DFT-HSE06 predicts that cubic Rh7Ga (Fm-3m) has a lowest optical phonon frequency at Γ (imaginary shown as negative) of 124.1 1/cm.